Computed values

At the PET-OMat-S (machine-learned potential) level, RuNi₂Al₃ (#123) shows a volume of 13 Å³/atom.